Formula	Symmetry	Case	Method	ωp (r2SCAN + SOC correction, if any) [eV]
TaZn₂Al	P4/mmm	spin-orbit: if heavy	the bands' velocities (r²SCAN, with PBEsol's spin-orbit correction)	5.17
MoRe₂B	Cmcm	spin-orbit: if heavy	the bands' velocities (r²SCAN, with PBEsol's spin-orbit correction)	3.70
ordered Hf₀.₇₅Zr₀.₂₅C	R3̄m	-	the bands' velocities (r²SCAN, with PBEsol's spin-orbit correction)	3.35
B27 hafnium monoboride	-	spin-orbit: if heavy	the bands' velocities (r²SCAN, with PBEsol's spin-orbit correction)	4.81
LaYIn₂Bi₄	Pm	spin-orbit: if heavy	the bands' velocities (r²SCAN, with PBEsol's spin-orbit correction)	3.28
Mg₂TaAlB₈	P6/mmm	spin-orbit: if heavy	the bands' velocities (r²SCAN, with PBEsol's spin-orbit correction)	5.04
RbLiScIn3Te6	R3m	spin-orbit: if heavy	the bands' velocities (r²SCAN, with PBEsol's spin-orbit correction)	2.58
Sc₃SbTe₂	Cmcm	spin-orbit: if heavy	the bands' velocities (r²SCAN, with PBEsol's spin-orbit correction)	3.17
Fe₄Co₃IrAl₅Si₃	R3m	spin-orbit: if heavy	the bands' velocities (r²SCAN, with PBEsol's spin-orbit correction)	3.57
Li₈Sb	P3̄m1	-	the bands' velocities (r²SCAN, with PBEsol's spin-orbit correction)	3.38
AuCd-type MoIr	-	spin-orbit: if heavy	the bands' velocities (r²SCAN, with PBEsol's spin-orbit correction)	6.45
ZrPd₂Pt	Cmcm	spin-orbit: if heavy	the bands' velocities (r²SCAN, with PBEsol's spin-orbit correction)	3.11
OsIr₃Al₄	Im3̄m	spin-orbit: if heavy	the bands' velocities (r²SCAN, with PBEsol's spin-orbit correction)	5.48
Mg₃Ta₃W₂Au₄	P4/mmm	spin-orbit: if heavy	the bands' velocities (r²SCAN, with PBEsol's spin-orbit correction)	4.52
Mg₂HfN₂	P3̄m1	spin-orbit: if heavy	the bands' velocities (r²SCAN, with PBEsol's spin-orbit correction)	4.03
LuHfN₂	R3̄m	spin-orbit: if heavy	the bands' velocities (r²SCAN, with PBEsol's spin-orbit correction)	6.69
Pt₅Zn₄Ga	Cmmm	spin-orbit: if heavy	the bands' velocities (r²SCAN, with PBEsol's spin-orbit correction)	6.51
ReTcB₄	Pmm2	-	the bands' velocities (r²SCAN, with PBEsol's spin-orbit correction)	5.62
CsHf₃Bi₄Te	P6/mmm	spin-orbit: if heavy	the bands' velocities (r²SCAN, with PBEsol's spin-orbit correction)	2.97
AcInBiSb	P2₁/m	spin-orbit: if heavy	the bands' velocities (r²SCAN, with PBEsol's spin-orbit correction)	3.15
MgHf3N4	Pm-3m	spin-orbit: if heavy	the bands' velocities (r²SCAN, with PBEsol's spin-orbit correction)	6.68
TaSiTe	P4/nmm	spin-orbit: if heavy	the bands' velocities (r²SCAN, with PBEsol's spin-orbit correction)	3.14
Na₂LuIn₃Te₆	P3̄m1	spin-orbit: if heavy	the bands' velocities (r²SCAN, with PBEsol's spin-orbit correction)	2.69
Li3Pt4Al	Im-3m	spin-orbit: if heavy	the bands' velocities (r²SCAN, with PBEsol's spin-orbit correction)	6.55
TaMo3	Fm-3m	spin-orbit: if heavy	the bands' velocities (r²SCAN, with PBEsol's spin-orbit correction)	7.10
Hf₄N₅	I4/m	spin-orbit: if heavy	the bands' velocities (r²SCAN, with PBEsol's spin-orbit correction)	3.71
Ti₂TlC MAX phase	-	spin-orbit: if heavy	the bands' velocities (r²SCAN, with PBEsol's spin-orbit correction)	3.46
K₂WMo₂ReO₁₂	R3̄m	-	the bands' velocities (r²SCAN, with PBEsol's spin-orbit correction)	4.05
CsSc4SbS4	P-6m2	spin-orbit: if heavy	the bands' velocities (r²SCAN, with PBEsol's spin-orbit correction)	2.87
Hf₂AlN MAX phase	-	spin-orbit: if heavy	the bands' velocities (r²SCAN, with PBEsol's spin-orbit correction)	4.26
Y3BiTe2	Immm	spin-orbit: if heavy	the bands' velocities (r²SCAN, with PBEsol's spin-orbit correction)	4.59
ordered Ba₀.₅Ca₀.₅Au₂	P6/mmm	-	the bands' velocities (r²SCAN, with PBEsol's spin-orbit correction)	4.43